Formula; System; Theory; Remark; Result
bare Ru(0001) surface; "reaction Hf(NMe2)4 → Hf(NMe2)3* + NMe2* (Hf(NMe2)4 = tetrakis(dimethylamido)hafnium) at a full inhibitor layer of diethyl sulfide (bound by Et2S → C2H5S* + C2H5*; 2.5 per nm²), less one molecule per cell,, 1.57 nm² supercell"; r2SCAN+rVV10; the inhibitors move aside, over an unknown barrier; "reacting Hf-N distance at the transition state 3.25 Å; reacting Hf-Ru distance at the transition state 2.69 Å; reacting N-Ru distance at the transition state 2.05 Å"
bare W(110) surface; "reaction Hf(NMe2)4 → Hf(NMe2)3* + NMe2* (Hf(NMe2)4 = tetrakis(dimethylamido)hafnium) at a full inhibitor layer of butanethiol (bound by BuSH → C4H9* + S* + ½ H2; 2.7 per nm²), 1.48 nm² supercell"; r2SCAN+rVV10; the inhibitors move aside, over an unknown barrier; "reacting Hf-N distance at the transition state 3.12 Å; reacting N-W distance at the transition state 2.10 Å"
a-Si3N4 with 4.3 NH2/nm² and 4.3 NH/nm²; "reaction N-H* + HfCp2Cl2 → N-Hf(C5H5)2Cl* + HCl (HfCp2Cl2 = dichlorobis(cyclopentadienyl)hafnium) at a full inhibitor layer of acetic acid (bound by AcOH + NH2* → C2H3O2* + NH3; 4.3 per nm²), less one molecule per cell,, 1.16 nm² supercell"; r2SCAN+rVV10; "one patch of a glass that a learned potential made; the slab has a lower form"; "reacting Hf-N distance at the transition state 2.22 Å; reacting N-H distance at the transition state 1.56 Å; reacting Hf-Cl distance at the transition state 3.85 Å; reacting H-Cl distance at the transition state 1.45 Å"
bare Cu(111); "reaction [C6H6N]* + HfCp2Cl2 → Cl* + [C6H6N]Hf(C5H5)2Cl (HfCp2Cl2 = dichlorobis(cyclopentadienyl)hafnium) at a full inhibitor layer of aniline (bound by aniline → C6H6N* + ½ H2; 5.4 per nm²), 1.48 nm² cell"; r2SCAN+rVV10; "a surface atom is drawn up, over an unknown barrier; an inhibitor lifts off the surface, over an unknown barrier; an unconfirmed saddle"; "reacting Hf-N distance at the transition state 3.04 Å; reacting Hf-Cl distance at the transition state 2.53 Å; reacting Cl-Cu distance at the transition state 2.37 Å; reacting N-Cu distance at the transition state 1.92 Å"
bare Co(0001) surface; "reaction Hf(NMe2)4 → Hf(NMe2)3* + NMe2* (Hf(NMe2)4 = tetrakis(dimethylamido)hafnium) at a full inhibitor layer of ethanol (bound by EtOH → C2H5O* + ½ H2; 5.4 per nm²), less one molecule per cell,, 1.47 nm² supercell"; r2SCAN+rVV10; "an unconfirmed saddle; the reference layer relaxed to a lower form"; "reacting Hf-N distance at the transition state 2.86 Å; reacting N-Co distance at the transition state 2.05 Å"